1. Cu<sub>2</sub>RhMg<sub>3</sub> (No. 123): DFT (r2SCAN) NN Mg–Rh separation 2.66 Å, NN Mg–Cu separation 2.71 Å
2. Ga<sub>2</sub>Ca<sub>3</sub>Si<sub>4</sub> (No. 12): DFT (r2SCAN) first-neighbor distance r(Si–Si) 2.33 Å, NN Ga–Si separation 2.37 Å, NN Ca–Si separation 3.12 Å, NN Ca–Ga separation 3.13 Å
3. AgPd<sub>3</sub>Hf<sub>8</sub> (No. 123): DFT (r2SCAN) NN Hf–Pd separation 2.87 Å, NN Hf–Ag separation 3.00 Å
4. Co2AsP (Pmc21): DFT (r2SCAN) NN Co–P separation 2.17 Å, NN Co–As separation 2.29 Å